formula & space group & system & method & remark & result \\
\hline
Cs2SrPb2Se4 & C2/m & (100) surface, 8.3 Å film & HSE03 & - & ionization potential (IP) 4.68 eV \\
Cd2Hg2STe3 & Cm & - & WC & doubtful: it includes the strain energy of another functional's geometry & heat of formation -0.27 eV/atom \\
BaV3O8 & P21/m & Mn substituting for V (site 1 of 3), 1 in 12 & r²SCAN+rVV10 & doubtful: it includes the strain energy of another functional's geometry & substitution energy E_sub 4.07 eV \\
UB2C & #51 & - & PET-MAD-S 1.6 (machine-learned potential) & - & heat of formation -0.52 eV/atom \\
AlGaNSb & #9 & (010) surface plane, 3.7 Å thick film & optB88-vdW & - & theoretical band-gap energy 1.59 eV \\
SrMgAu2Zn & C2 & - & r²SCAN & - & density of states within about 0.4 eV of the Fermi energy 0.434 states/eV per atom \\
langasite Ba3Fe3Si2TaO14 & - & neutral O monovacancy (V_O) (site 1 of 3), supercell of 46 atoms & GGA-PBEsol & not the ground state & net magnetic moment of the simulation cell (spin only) 30 Bohr magnetons; largest atomic spin magnetic moment 3.689 Bohr magnetons \\
AlCu2PtSc4 & #166 & Ni on the Cu site (Ni_Cu), 1 in every 8 substituted & GGA-PBEsol & - & density of states within about 0.4 eV of the Fermi energy 0.671 states/eV per atom \\
Mo10Ta & #12 & (110) surface plane, 4.1 Å thick film & PBEsol+DMFT & - & theoretical band-gap energy 0.00 eV \\
BiSF & #156 & two-dimensional structure, 1L & PET-MAD-S 1.6+D3(BJ) (machine-learned potential) & - & heat of formation -1.31 eV/atom \\
Sn6Fe4Mg & #121 & - & PBEsol+DMFT & - & maximum dynamically screened moment of a d shell in the paramagnetic state 1.223 Bohr magnetons; largest instantaneous d-shell moment m_inst 2.039 Bohr magnetons; ratio of the quasiparticle effective mass to the band mass 3.051 \\
AlFeMgO4 & #74 & neutral Mg monovacancy (V_Mg), supercell of 28 atoms & LC-ωPBE & - & theoretical HOMO-LUMO energy gap ΔE_HL 6.444 eV; net magnetic moment of the simulation cell (spin only) 0.000 Bohr magnetons; largest atomic spin magnetic moment 4.161 Bohr magnetons \\
AlTl2NaF6 & #225 & (110) surface plane, 8.8 Å thick film & HSEsol+SOC & - & theoretical minimum direct band gap 5.039 eV \\
GaMgAs & #5 & (001) surface plane, 22.5 Å thick film & rMGGAC & - & ionization potential (IP) 3.60 eV \\
Pd7NiPtFeMn2 & #8 & - & r²SCAN & - & heat of formation -0.31 eV/atom \\
Ni12Pt2FeMn & #123 & neutral Ni-on-Pt antisite defect (Ni_Pt) (site 2 of 2), supercell of 32 atoms & PBEsol+DMFT & - & maximum dynamically screened moment of a d shell in the paramagnetic state 3.621 Bohr magnetons; largest instantaneous d-shell moment m_inst 3.763 Bohr magnetons \\
W4Ti & #87 & (110) surface plane, 14.9 Å thick film & GGA-PBEsol & - & γ_surf 4.05 J m-2 \\
FeSrBa2O6 & #87 & - & vdW-DF & - & theoretical band-gap energy 0.00 eV \\
NaBa2O6I & Fm-3m & - & MACE-MPA-0 (machine-learned potential) & - & compression modulus 71 GPa \\
Ge3Si3N8 & Cc & neutral N vacancy (site 6 of 8), 28-atom cell, from the pure elements & GGA-PBEsol & - & defect formation energy 4.45 eV \\
MoW2Nb8 & #12 & - & GGA-PBEsol & - & a-axis length 13.36 Å; b lattice parameter 4.562 Å; c-axis lattice parameter 7.048 Å; theoretical density 10.81 g/cm3; mean nearest-neighbour distance 2.761 Å; angle between the a and c axes of the conventional cell 120.3 degrees \\
Cu8AgPt3 & #12 & (001) surface plane, 12.8 Å thick film & r²SCAN+rVV10 & doubtful & density of states within about 0.2 eV of the Fermi energy 0.341 states/eV per atom \\
Sc5Pt4Ga & P4/mmm & - & PET-MAD-S 1.6 (machine-learned potential) & - & elastic stiffness coefficient c44 55.81 GPa; Poisson's ratio (Hill) 0.347; longitudinal wave speed c_L in a polycrystal 4.019 km/s; aggregate shear-wave velocity V_S 1.947 km/s; θ_D from the mean sound velocity 249.2 K \\
AlVTi4 & #38 & - & GGA-PBEsol & - & density of states within about 0.4 eV of the Fermi energy 1.279 states/eV per atom; polycrystalline shear modulus in the Voigt-Reuss-Hill approximation 33.72 GPa; Hill-averaged Young's modulus 92.95 GPa; maximum phonon frequency at Γ (simulation cell) 344.8 1/cm; Poisson's ratio (Hill) 0.378; longitudinal wave speed c_L in a polycrystal 6.023 km/s \\
InAg3 & #139 & Ga on the In site (Ga_In), 12.5% Ga-doped & HSE & doubtful: the k-mesh, or the interpolation on it, may be too coarse & density of states within about 0.4 eV of the Fermi energy 0.256 states/eV per atom \\
WPd2Ag & P4/mmm & (110) surface, 3.9 Å film & r²SCAN+D3(BJ)-ATM & - & density of states within about 0.2 eV of the Fermi energy 0.686 states/eV per atom \\
Sn4GeTe5 & I4 & (100) surface, 14.7 Å film & r²SCAN+SOC & - & ionization potential (IP) 4.42 eV \\
TiZr3Sb2As2 & #156 & - & HSE & - & density of states within about 0.4 eV of the Fermi energy 0.270 states/eV per atom \\
Ti5CuNi2 & I4/mmm & - & r²SCAN & doubtful: the average over energy may be far from the value at the Fermi level itself, and can even change the other way & density of states within about 0.4 eV of the Fermi energy 1.460 states/eV per atom \\
RuIr7 & Fm-3m & - & LAK & - & density of states within about 0.4 eV of the Fermi energy 0.895 states/eV per atom \\
Cs4AsI & #166 & neutral As monovacancy (V_As), 24-site supercell, all Δμ = 0 relative to the elemental phases & SOGGA & - & defect formation energy 1.60 eV \\
Ba2HgAsP & Cmc21 & - & M06-SX & - & theoretical band-gap energy 0.75 eV \\